First-principles data

| crystal | space group | method | shear modulus of elasticity [GPa] | Young modulus [GPa] | Poisson's coefficient ν | D_calc [g/cc] | bulk modulus [GPa] | universal anisotropy |
|---|---|---|---|---|---|---|---|---|
| SrSc2Si3O10 | P21/m, #11 | r²SCAN | 58.2 | 150 | 0.29 | 3.63 | 116 | 0.70 |